Calculated properties

formula	space group	method	bulk modulus [GPa]
Mg3Ag4In2Ga2	P-3m1, #164	DFT (r2SCAN)	64
LiInNb3Cl9	P-1	DFT (r2SCAN)	22